When Rb2HfO2(O2) (C2/c) is calculated with r2SCAN, the density is 5.47 g/cm³, the energy above competing phases is 20 meV/atom and the cohesive energy is 5.09 eV/atom.

When Sr9Bi2Te6 (P-1, #2) is calculated with r2SCAN+rVV10, the density is 4.99 g/cm³, the energy above competing phases is 41 meV/atom and the cohesive energy is 3.95 eV/atom.

We ran PBEsol on Sc2Hg4Zn (P4/mmm, #123) and found that its density is 10.92 g/cm³, its energy above competing phases is 110 meV/atom and its states at Fermi level is 0.70 per eV per atom.

We ran r2SCAN on TiMoAl2Si2 (C2, #5) and found that its density is 4.83 g/cm³, its cohesive energy is 4.89 eV/atom and its states at Fermi level is 0.397 per eV per atom.

We ran r2SCAN+U on schafarzikite-type CoAs2O4 and found that its density is 4.56 g/cm³ and its energy above competing phases is -13 meV/atom.

When La2OTe2 (C2/m, #12) is calculated with r2SCAN, the density is 5.98 g/cm³, the energy above competing phases is 88 meV/atom and the cohesive energy is 5.55 eV/atom.

We ran r2SCAN on Re2B3 (P-3m1, #164) and found that its density is 13.96 g/cm³, its energy above competing phases is 2 meV/atom, its cohesive energy is 7.15 eV/atom and its states at Fermi level is 0.26 per eV per atom.

When RbZr4N5 (R-3m, #166) is calculated with r2SCAN+rVV10, the density is 6.36 g/cm³, the cohesive energy is 6.62 eV/atom and the states at Fermi level is 0.171 per eV per atom.

When Cs2Rb2Ge4Ta2O15 (C2, #5) is calculated with PBEsol, the density is 5.13 g/cm³ and the energy above competing phases is 42 meV/atom.

We ran r2SCAN+U on Y4Cu2O9 (P-421c, #114) and found that its density is 5.49 g/cm³ and its energy above competing phases is 46 meV/atom.

We ran r2SCAN+rVV10 on GaAlS3 (Pnma, #62) and found that its density is 3.12 g/cm³, its energy above competing phases is -3 meV/atom and its cohesive energy is 4.24 eV/atom.

We ran r2SCAN+rVV10 on Mg5Sc10Zr2Te21Se3 (P3m1, #156) and found that its density is 4.84 g/cm³, its energy above competing phases is 31 meV/atom and its cohesive energy is 4.32 eV/atom.

We ran r2SCAN on CrGe2 (I4/mcm) and found that its density is 7.00 g/cm³, its energy above competing phases is 115 meV/atom, its cohesive energy is 3.64 eV/atom and its states at Fermi level is 0.27 per eV per atom.

When BaYAgTe3 (Cmcm) is calculated with r2SCAN, the density is 6.04 g/cm³, the energy above competing phases is -26 meV/atom and the cohesive energy is 4.13 eV/atom.

We ran r2SCAN on Ag4Au4As (I4/mmm, #139) and found that its density is 13.58 g/cm³, its energy above competing phases is 87 meV/atom, its cohesive energy is 3.10 eV/atom and its states at Fermi level is 0.29 per eV per atom.

We ran r2SCAN on ZnBeO2 (Pna21, #33) and found that its density is 4.89 g/cm³, its energy above competing phases is 27 meV/atom and its cohesive energy is 4.99 eV/atom.